{"formula": "the reaction HCOOH* → CHOH* + O* on Ir(211) precovered with 1.6 (MeCp) per nm²", "case": "1.82 nm² cell", "xc": "optB88-vdW//rev-vdW-DF2", "remark": "the same calculation in rev-vdW-DF2 missed its lab check on clean surfaces' barriers; the clean surface's cell may differ in width", "TS energy shift, covered minus clean surface, gas-referenced [eV]": -0.08}
{"formula": "the reaction HCOOH* → COOH* + H* on Mo(110) precovered with 2.3 acac per nm²", "case": "1.75 nm² cell, acac: acetylacetonate", "xc": "optB88-vdW//rev-vdW-DF2", "remark": "the same calculation in rev-vdW-DF2 missed its lab check on clean surfaces' barriers; the layer has a lower arrangement that the search missed; the saddle is mainly another motion than the bond's breaking; the clean surface's cell may differ in width", "TS energy shift, covered minus clean surface, gas-referenced [eV]": 0.20}
{"formula": "reaction AlH3(N(CH3)3)* → AlH2(N(CH3)3)* + H* on Al/Ni-terminated NiAl(110) precovered with 1.2 iPr-amd per nm²", "case": "1.64 nm² cell, iPr-amd: N,N'-diisopropylacetamidinate", "xc": "RPBE//rev-vdW-DF2", "remark": "the clean surface's cell may differ in width", "TS energy shift, covered minus clean surface, gas-referenced [eV]": 1.01}
{"formula": "HCOOH* → CHOH* + O* on Cp-precovered Rh(111) (1.9 Cp/nm²)", "case": "1.57 nm² cell", "xc": "optB88-vdW//rev-vdW-DF2", "remark": "the same calculation in rev-vdW-DF2 missed its lab check on clean surfaces' barriers; the clean surface's cell may differ in width", "TS energy shift, covered minus clean surface, gas-referenced [eV]": -0.09}
{"formula": "the reaction SiH2Cl2* → SiHCl2* + H* on Si-terminated Mo3Si(110) precovered with 5.9 I per nm²", "case": "1.35 nm² cell", "xc": "RPBE//rev-vdW-DF2", "remark": "it binds differently on the clean surface", "TS energy shift, covered minus clean surface, gas-referenced [eV]": 2.78}
{"formula": "SiH3CH3(ads) → CH3(ads) + SiH3(ads) on Si-terminated MoSi2(112) (tetragonal phase) precovered with 9.7×10¹⁴ CO per cm²", "case": "1.24 nm² cell", "xc": "r2SCAN+rVV10//rev-vdW-DF2", "remark": "the same calculation in rev-vdW-DF2 missed its lab check on clean surfaces' barriers; the layer has a lower arrangement that the search missed; the barrier may be too high, as the path starts above the reactants' lowest state; the surface itself rearranges; counts from the reactant's rearranged layer; the top may be too high, as its layer is in a higher form than the reactant's; may include a further rebuilding of the surface; the clean surface was searched harder than the layer; only an estimate, as no saddle converged", "TS energy shift, covered minus clean surface, gas-referenced [eV]": 1.55}
{"formula": "SiH3CH3* dissociation into SiH2CH3* and H* on Si-terminated CoSi2(111) with 5.4 preadsorbed Co atoms per nm²", "case": "1.12 nm² cell", "xc": "rev-vdW-DF2", "remark": "this method missed its lab check on clean surfaces' barriers; the saddle has no imaginary mode on a rigid slab; it binds differently on the clean surface", "TS energy shift, covered minus clean surface, gas-referenced [eV]": -1.94}
{"formula": "elementary step Si3H8* → SiH3SiHSiH3* + H* on CoSi(100) (Co/Si termination, Cl precoverage 8.5 nm⁻²)", "case": "1.17 nm² cell", "xc": "r2SCAN+rVV10//rev-vdW-DF2", "remark": "the same calculation in rev-vdW-DF2 missed its lab check on clean surfaces' barriers; the surface itself rearranges; the layer rearranges into a higher form than its reference, and a lower one may exist; the barrier may be too low, as DFT didn't follow the whole path; the slab's lower magnetic state isn't used; it binds differently on the clean surface; the clean surface's value is doubtful", "TS energy shift, covered minus clean surface, gas-referenced [eV]": 4.58}
{"formula": "Si3H8* dissociation into SiH3SiHSiH3* and H* on Si-terminated NiSi2(111) with 15.6 preadsorbed Ni atoms per nm²", "case": "1.15 nm² cell", "xc": "RPBE//rev-vdW-DF2", "remark": "the barrier may be far too high, as the path may not begin at the reactant's lowest pose; it binds differently on the clean surface", "TS energy shift, covered minus clean surface, gas-referenced [eV]": -2.24}
{"formula": "the reaction Al(C2H5)3* → Al(C2H5)2* + C2H5* on Al/Sc-terminated Al3Sc(111) precovered with 6.9 Br per nm²", "case": "1.16 nm² cell", "xc": "r2SCAN+rVV10//rev-vdW-DF2", "remark": "the same calculation in rev-vdW-DF2 missed its lab check on clean surfaces' barriers; it binds differently on the clean surface", "TS energy shift, covered minus clean surface, gas-referenced [eV]": 1.68}
{"formula": "CH3OH(ads) → CH3(ads) + OH(ads) on Cp-precovered Ru(10-15) (1.8 (Cp) per nm²)", "case": "1.69 nm² cell", "xc": "r2SCAN+rVV10//rev-vdW-DF2", "remark": "the same calculation in rev-vdW-DF2 missed its lab check on clean surfaces' barriers; the clean surface was searched harder than the layer; the clean surface's cell may differ in width", "TS energy shift, covered minus clean surface, gas-referenced [eV]": 0.53}
{"formula": "splitting of surface-bound WO2Cl2 into adsorbed WO2Cl and one chlorine adatom on the silicon-terminated (112) face of tetragonal WSi2 precovered with 12.9 oxygen atoms per square nanometer", "case": "1.24 nm² cell", "xc": "optB88-vdW//rev-vdW-DF2", "remark": "the same calculation in rev-vdW-DF2 missed its lab check on clean surfaces' barriers; the surface itself rearranges; may include a further rebuilding of the surface; it binds differently on the clean surface", "TS energy shift, covered minus clean surface, gas-referenced [eV]": 1.95}
{"formula": "TaBr5* dissociation into TaBr4* and Br* on Si-terminated TaSi2(10-12) with 7.9 preadsorbed Cl atoms per nm²", "case": "1.53 nm² cell", "xc": "optB88-vdW//rev-vdW-DF2", "remark": "the same calculation in rev-vdW-DF2 missed its lab check on clean surfaces' barriers; the surface itself rearranges; counts from the reactant's rearranged layer; the top may be too high, as its layer is in a higher form than the reactant's; may include a further rebuilding of the surface; the clean surface was searched harder than the layer; it binds differently on the clean surface", "TS energy shift, covered minus clean surface, gas-referenced [eV]": 2.31}
{"formula": "reaction Ru(tmm)(CO)3* → Ru(CO)3* + tmm* on Al-terminated RuAl(100) precovered with 5.0 C2H5 per nm²", "case": "1.61 nm² cell, tmm: trimethylenemethane", "xc": "RPBE//rev-vdW-DF2", "remark": "DFT didn't follow the whole path; it binds differently on the clean surface; the clean surface's value is doubtful", "TS energy shift, covered minus clean surface, gas-referenced [eV]": 4.15}
{"formula": "the reaction TiCpCl3* → TiCpCl2* + Cl* on Si-terminated C54-TiSi2(111) precovered with 7.3 CH3 per nm²", "case": "1.36 nm² cell", "xc": "rev-vdW-DF2", "remark": "this method missed its lab check on clean surfaces' barriers; the barrier may be too high, as the path starts above the reactants' lowest state; the surface itself rearranges; counts from the reactant's rearranged layer; the top may be too high, as its layer is in a higher form than the reactant's; may include a further rebuilding of the surface; it binds differently on the clean surface", "TS energy shift, covered minus clean surface, gas-referenced [eV]": 0.75}
{"formula": "dissociation of adsorbed Si3H8 into adsorbed SiH3SiH2SiH2 and adsorbed H on the Si-terminated (011) surface of MnP-type RhSi (b < a < c setting) precovered with 10.1 F per nm²", "case": "1.58 nm² cell", "xc": "optB88-vdW//rev-vdW-DF2", "remark": "the same calculation in rev-vdW-DF2 missed its lab check on clean surfaces' barriers; the layer has a lower arrangement that the search missed; the surface itself rearranges; counts from the reactant's rearranged layer; may include a further rebuilding of the surface; a lower path, on which other bonds change too, may exist; the barrier may be too low, as DFT didn't follow the whole path; the clean surface was searched harder than the layer; DFT didn't follow the whole path; it binds differently on the clean surface", "TS energy shift, covered minus clean surface, gas-referenced [eV]": 0.05}
{"formula": "the reaction AlH(CH3)2* → AlH(CH3)* + CH3* on Al-terminated γ-TiAl(110) precovered with 4.4 N(CH3)2 per nm²", "case": "1.37 nm² cell", "xc": "RPBE//rev-vdW-DF2", "remark": "the layer rearranges into a higher form than its reference, and a lower one may exist; only an estimate, as no saddle converged; the clean surface's value is doubtful; further bonds break past the saddle", "TS energy shift, covered minus clean surface, gas-referenced [eV]": 1.96}
{"formula": "reaction Si3H8* + F* → SiH3SiH2SiH2* + HF* on Ru/Si-terminated CsCl-type RuSi(110) precovered with 12.3 F per nm²", "case": "0.97 nm² cell", "xc": "rev-vdW-DF2", "remark": "this method missed its lab check on clean surfaces' barriers; the layer has a lower arrangement that the search missed; the barrier may be too high, as the path starts above the reactants' lowest state; the surface itself rearranges; the layer rearranges into a lower form than its reference; may include a further rebuilding of the surface; the clean surface was searched harder than the layer", "TS energy shift, covered minus clean surface, gas-referenced [eV]": 3.34}
{"formula": "the reaction NbI5* → NbI4* + I* on Si-terminated NbSi2(10-12) precovered with 5.2 I per nm²", "case": "1.53 nm² cell", "xc": "RPBE//rev-vdW-DF2", "remark": "only an estimate, as no saddle converged; it binds differently on the clean surface; the top lies below the separated reactants or products", "TS energy shift, covered minus clean surface, gas-referenced [eV]": 1.14}
{"formula": "the reaction Ti(CH3)Cl3* → Ti(CH3)Cl2* + Cl* on Al-terminated Al3Ti(110) precovered with 3.6 CH3CH(CH2)CH3 per nm²", "case": "1.4 nm² cell", "xc": "rev-vdW-DF2", "remark": "this method missed its lab check on clean surfaces' barriers; the barrier may be too high, as the path starts above the reactants' lowest state; the clean surface was searched harder than the layer; DFT didn't follow the whole path; it binds differently on the clean surface", "TS energy shift, covered minus clean surface, gas-referenced [eV]": 2.17}
{"formula": "TaF5* → TaF4* + F* over Al-terminated Al3Ta(110) in the presence of 3.6 CH3CH(CH2)CH3 per nm²", "case": "1.4 nm² cell", "xc": "rev-vdW-DF2", "remark": "this method missed its lab check on clean surfaces' barriers; the layer rearranges into a higher form than its reference, and a lower one may exist", "TS energy shift, covered minus clean surface, gas-referenced [eV]": 1.03}
{"formula": "adsorbed OH splitting into H* and O* on the Ni/Si-terminated NiSi (111) facet precovered with 13.0 O per nm²", "case": "1.16 nm² cell", "xc": "rev-vdW-DF2", "remark": "this method missed its lab check on clean surfaces' barriers; the layer has a lower arrangement that the search missed; the surface itself rearranges; the layer rearranges into a lower form than its reference; may include a further rebuilding of the surface", "TS energy shift, covered minus clean surface, gas-referenced [eV]": -0.18}
{"formula": "reaction Si2Cl6* → 2 SiCl3* on Ni-terminated δ-Ni2Si(100) (axes b < a < c) precovered with 3.8 Cl per nm²", "case": "1.05 nm² cell", "xc": "rev-vdW-DF2", "remark": "this method missed its lab check on clean surfaces' barriers; the barrier may be too high, as the path starts above the reactants' lowest state; the surface itself rearranges; the layer rearranges into a higher form than its reference, and a lower one may exist; only an estimate, as no saddle converged; the clean surface's value is doubtful", "TS energy shift, covered minus clean surface, gas-referenced [eV]": 0.06}